Simulation summary

- PdNiIr₄La₄ (C2/m, #12): r2SCAN-L (remark: doubtful: it includes the strain energy of another functional's geometry) excess enthalpy over a mechanical mixture of Immm La₂Ir₂Ni and Immm La₂Ir₂Pd -0.004 meV atom⁻¹